Calculated properties

According to PBEsol, the (110) surface of HfNiSi in F-43m (8.1 Å film) has an ionization potential (IP) of 4.04 eV. According to PBE, N on the O site in SnOS in P2_13 (substituted fraction x = 1/16) has a total spin magnetic moment of the cell of 1.05 μ_B and a maximum spin magnetic moment on a single atom of 0.547 μ_B.